Computed values

Calculations on the reaction CoCp(CO)2* → Co(cyclo[CCHCHCHCH])(CO)2* + H* on Si-terminated CoSi2(111) precovered with 5.4 CH3 per nm² (1.49 nm² cell) with rev-vdW-DF2 (remark: the surface itself rearranges) yield a C-H distance in the transition state (breaking bond) of 1.48 Å, a magnitude of the transition state's imaginary frequency (rigid slab) of 1096 cm-1, a net Bader charge on the adsorbate in the transition state of -1.08 e and a zero-point correction to the forward barrier of -0.20 eV.

With rev-vdW-DF2, we obtain for the surface reaction CH3CHCH2_ads → CH3CCH2_ads + H_ads on HfN(100), Hf/N termination a C-H distance in the transition state (breaking bond) of 1.75 Å, a magnitude of the transition state's imaginary frequency (rigid slab) of 611 cm-1, a net Bader charge on the adsorbate in the transition state of -1.07 e and a zero-point correction to the forward barrier of -0.13 eV.

With rev-vdW-DF2, we obtain for the reaction cyclo[CH(O)CHCHCHCH]* + O* → cyclo[CCHCH(O)CHCH]* + OH* on Rh(100) a C-H distance in the transition state (breaking bond) of 1.40 Å, a H-O distance in the transition state (forming bond) of 1.33 Å, a magnitude of the transition state's imaginary frequency (rigid slab) of 1651 cm-1, a net Bader charge on the adsorbate in the transition state of -1.30 e and a zero-point correction to the forward barrier of -0.15 eV.

With rev-vdW-DF2, we obtain for the CH2C(O)CHC(CH2)O + O → CH2C(O)CHC(CH)O + OH reaction with all species adsorbed on Ir(100) a C-H distance in the transition state (breaking bond) of 1.53 Å, a H-O distance in the transition state (forming bond) of 1.17 Å, a magnitude of the transition state's imaginary frequency (rigid slab) of 1253 cm-1, a net Bader charge on the adsorbate in the transition state of -1.54 e and a zero-point correction to the forward barrier of -0.17 eV.

Calculations on the reaction CH3CHCH* → CH3CCH* + H* on Al/Ru-terminated RuAl(110) with rev-vdW-DF2 (remark: the saddle is mainly another motion than the bond's breaking) yield a C-H distance in the transition state (breaking bond) of 1.17 Å, a magnitude of the transition state's imaginary frequency (rigid slab) of 95 cm-1, a net Bader charge on the adsorbate in the transition state of -0.92 e and a zero-point correction to the forward barrier of -0.05 eV.

With rev-vdW-DF2, we obtain for CH3NH(ads) → CH2NH(ads) + H(ads) on the Pt(111) surface a C-H distance in the transition state (breaking bond) of 1.45 Å, a magnitude of the transition state's imaginary frequency (rigid slab) of 707 cm-1, a net Bader charge on the adsorbate in the transition state of 0.06 e and a zero-point correction to the forward barrier of -0.17 eV.

With rev-vdW-DF2, we obtain for the reaction HCHO* → HCO* + H* on Ru(0001) precovered with 11.8 F per nm² (1.02 nm² cell) (remark: the barrier may be far too high, as the path may not begin at the reactant's lowest pose) a C-H distance in the transition state (breaking bond) of 1.67 Å, a magnitude of the transition state's imaginary frequency (rigid slab) of 455 cm-1, a net Bader charge on the adsorbate in the transition state of 0.25 e and a zero-point correction to the forward barrier of -0.19 eV.

Calculations on the reaction Ni(dmap)2* → Ni(CH3N(CH3)CH2C(CH3)O)(dmap)* + H* on Ni/Si-terminated NiSi(010) (axes b < a < c) (dmap: 1-dimethylamino-2-propoxide) with rev-vdW-DF2 (remark: a much lower path may exist) yield a C-H distance in the transition state (breaking bond) of 1.61 Å, a magnitude of the transition state's imaginary frequency (rigid slab) of 372 cm-1, a net Bader charge on the adsorbate in the transition state of -0.94 e and a zero-point correction to the forward barrier of -0.18 eV.